DFT results

## NbZrPb2O6 (P4/mmm, no. 123), at a pressure of 4 GPa
DFT (LDA) results
calculated band gap: 0.00 eV

## MgSnO2 (P4mm, no. 99), at a pressure of 6 GPa
PBE+D3(BJ) results
calculated band gap: 0.68 eV

## Sb2Se3 (Pnma, no. 62), +1% [010] uniaxial strain
HSE06@PBE results
calculated band gap: 1.20 eV
measured: unstrained Sb2Se3 (Pnma): band gap 1.2 eV (300 K)

## SnCoNi2 (F-43m, no. 216)
DFT-PBE results
remark: not the ground state
calculated band gap: 0.00 eV

## Sn8NiPd (C222, no. 21)
TPSS results
calculated band gap: 0.00 eV

## zinc-blende HgSe, ε_biax = -2.4% in the (111) plane
PBE0 results
calculated band gap: 0.00 eV
measured: unstrained HgSe (F-43m): band gap 0.0 eV (zero-gap material)

## ordered Ge2.5Si0.5N4 (F-43m, no. 216)
PBE0@PBE results
calculated band gap: 3.89 eV

## SnZnO3 (R32, no. 155)
DFT (LDA) results
calculated band gap: 0.91 eV
measured: SnZnO3 (phase not stated): band gap 3.5 eV (1e+20 carriers per cm³)

## NbTaNa2O6 (R3, no. 146), ε_biax = +1.5% in the (0001) plane
DFT-PBEsol results
calculated band gap: 2.66 eV

## Sn8AuPd (C222, no. 21), under biaxial strain of +1.5% in the (001) plane, other dimensions fixed
WC results
calculated band gap: 0.00 eV

## GaIn2PAs2 (P3m1, no. 156), +2% [0001] uniaxial strain
HSEsol results
calculated band gap: 0.49 eV

## Hf2CaBaO6 (Pmm2, no. 25), at a pressure of 6 GPa
PBE0 results
calculated band gap: 6.14 eV